{"compound": "B2CoV", "space_group": "I-4m2", "system": "2.5 GPa", "method": "PBEsol", "lattice parameter a [Å]": 2.947, "c lattice constant [Å]": 15.04, "mass density [g/cm3]": 6.687, "average nearest-neighbor distance [Å]": 1.953, "shortest Co–neighbor distance in the first coordination shell [Å]": 2.034, "distance from cobalt to the furthest atom in its first coordination sphere [Å]": 2.130}
{"compound": "Se4SnW", "space_group": "P-3m1", "method": "PBE", "remark": "doubtful: the average over energy may be far from the value at the Fermi level itself, and can even change the other way", "density of states within about 0.2 eV of the Fermi energy [states/eV per atom]": 0.276}
{"compound": "I2O6S", "space_group": "C2/c", "system": "sheared by +2.25% between the [010] and [100] axes", "method": "PBE+D3(BJ)", "theoretical bandgap [eV]": 1.85}
{"compound": "AsSbSr3", "space_group": "Pm-3m", "system": "1 GPa", "method": "PET-OMat-S (machine-learned potential)", "volume [Å³ per atom]": 38.8}
{"compound": "Li7NaO4", "space_group": "P-43m", "method": "PBE+D2", "ΔEf [eV per atom]": -1.97}
{"compound": "FGe2N", "space_group": "Pmn21", "method": "rev-vdW-DF2", "theoretical minimum direct band gap [eV]": 0.855}
{"compound": "Al3P2As", "space_group": "P3m1", "system": "+2.25% biaxial strain in the (10-10) plane, other dimensions held", "method": "HSE06@PBE", "theoretical bandgap [eV]": 1.95}
{"compound": "Ga2InSb3", "space_group": "P3m1", "method": "rVV10", "remark": "doubtful: it includes the strain energy of another functional's geometry", "ΔEf [eV per atom]": -0.09}
{"compound": "Ge2Pd3PtSi2", "space_group": "Pm", "system": "2 GPa", "method": "r²SCAN", "distance from platinum to the furthest atom in its first coordination sphere [Å]": 2.950, "(V − V0)/V0 [%]": -1.257}
{"compound": "Cd3S4Zn", "space_group": "Pm", "system": "(001) plane strained biaxially by +1%", "method": "PBEsol", "lattice parameter a [Å]": 7.080, "cell parameter along the b axis [Å]": 4.062, "c lattice constant [Å]": 13.31, "mass density [g/cm3]": 4.675, "average nearest-neighbor distance [Å]": 2.442, "shortest Cd–neighbor distance in the first coordination shell [Å]": 2.502}
{"compound": "InN4ScY2", "space_group": "I4/mmm", "system": "(110) plane strained biaxially by +2%", "method": "PBE0", "theoretical bandgap [eV]": 1.65}
{"compound": "4H-tin disulfide", "method": "PBE+D3(BJ)", "lowest zone-center optical phonon frequency (negative if imaginary) [1/cm]": 28.84, "average ε∞": 8.241, "experiment": "SnS2 (P-3m1): electronic permittivity = 7.6 (in the basal plane, infrared reflectivity)"}
{"compound": "LuOsYZn", "space_group": "F-43m", "method": "PET-MAD-S 1.6 (machine-learned potential)", "polycrystalline longitudinal sound velocity [km s⁻¹]": 3.651, "transverse wave speed cT in a polycrystalline solid [km s⁻¹]": 1.814, "θD from the mean sound velocity [K]": 223.6}
{"compound": "tungsten diselenide", "space_group": "R3m", "system": "lattice parameters set to WS2 values", "method": "rVV10", "average nearest-neighbor distance [Å]": 2.533, "mean distance between the selenium site and the 3 closest atoms [Å]": 2.533}
{"compound": "Cr3MnSe4", "space_group": "P2/m", "method": "PET-OMat-S (machine-learned potential)", "remark": "not the ground state", "ΔEf [eV per atom]": -0.31}
{"compound": "Ba2S6VZr", "space_group": "P-3m1", "method": "PBE", "volume [Å³ per atom]": 24.1}
{"compound": "rock-salt LiCl", "space_group": "Fm-3m", "method": "PBE", "bulk modulus B0 [GPa]": 33, "experiment": "bulk modulus = 29.8 GPa"}
{"compound": "Li6O2ClBr", "space_group": "P4/mmm", "system": "+2% biaxial strain in the (001) plane, other dimensions held", "method": "LDA", "theoretical bandgap [eV]": 4.41}
{"compound": "CsF3Hf", "space_group": "Pm-3m", "method": "CHGNet 0.3.0 (machine-learned potential)", "polycrystalline longitudinal sound velocity [km s⁻¹]": 3.675, "transverse wave speed cT in a polycrystalline solid [km s⁻¹]": 1.885, "θD from the mean sound velocity [K]": 239.1}
{"compound": "O6Pb2RuTa", "space_group": "Pmm2", "method": "rev-vdW-DF2", "ΔEf [eV per atom]": -1.81}
{"compound": "alpha-selenium monobromide", "system": "+1.6% biaxial (010) strain at constant perpendicular cell length", "method": "HSE06@PBE", "theoretical minimum direct band gap [eV]": 2.206}
{"compound": "BaGdSi4", "space_group": "Immm", "system": "(010) plane strained biaxially by -1%", "method": "PBEsol", "magnetization M [μ_B/atom]": 1.15}
{"compound": "AlGa4InP6", "space_group": "R3", "system": "(0001) plane strained biaxially by +2%", "method": "PBEsol", "strain energy [meV/atom]": 9.190, "average in-plane stress (σxx + σyy)/2 (tensile > 0) [GPa]": 3.422}
{"compound": "B2 CoGa", "method": "r²SCAN", "density of states within about 0.2 eV of the Fermi energy [states/eV per atom]": 0.524, "average Fermi velocity [10⁵ m/s]": 2.780}
{"compound": "Al5GaSb6", "space_group": "Pm", "method": "r²SCAN+rVV10", "theoretical minimum direct band gap [eV]": 1.173}
{"compound": "RuNbN", "space_group": "P3m1", "method": "PBEsol", "mass density [g/cm3]": 9.210, "average nearest-neighbor distance [Å]": 2.091, "lattice parameter a [Å]": 3.176, "c lattice constant [Å]": 4.293, "mean distance between the ruthenium site and the 3 closest atoms [Å]": 2.123}
{"compound": "C4GeSn", "space_group": "P3m1", "method": "PET-MAD-S 1.6 (machine-learned potential)", "ΔEf [eV per atom]": 1.14}
{"compound": "sodium germanide", "space_group": "I41/acd", "method": "PBEsol", "theoretical minimum direct band gap [eV]": 0.701}
{"compound": "Hf2MoN4Zr", "space_group": "P4mm", "method": "PET-OMat-S (machine-learned potential)", "Voigt–Reuss–Hill shear modulus [GPa]": 100.2, "Young's modulus (Voigt–Reuss–Hill average) [GPa]": 265.5, "C11 [GPa]": 394.9, "C12 [GPa]": 265.3, "C13 [GPa]": 114.4, "C33 [GPa]": 507.3}
{"compound": "palladium", "space_group": "Cmcm", "method": "GFN1-xTB (tight binding)", "E − E(I4/mmm) [meV/atom]": 64.11}
{"compound": "Cd3Hg3S5Se", "space_group": "P3m1", "method": "Stillinger-Weber (force field)", "Voigt–Reuss–Hill shear modulus [GPa]": 30.33, "Young's modulus (Voigt–Reuss–Hill average) [GPa]": 78.20, "C11 [GPa]": 105.9, "C12 [GPa]": 40.67, "C13 [GPa]": 38.21, "C33 [GPa]": 110.0}
{"compound": "Rb2AuSbI6", "space_group": "P4/mmm", "method": "PBEsol", "remark": "doubtful", "density of states within about 0.2 eV of the Fermi energy [states/eV per atom]": 0.201}